First-principles data

compound	space group	functional	DOS within ~0.4 eV of E_F [states/eV per atom]
Cr2Rh	Fd-3m	DFT-PBEsol	0.884